Simulation summary

1. Nb9 Se2 Te4 (C2/m, No. 12): rev-vdW-DF2 energy of mixing ΔE_mix (reference states: Nb3Te2 and Nb3Se2, both in space group I4/mmm) 4.114 meV atom⁻¹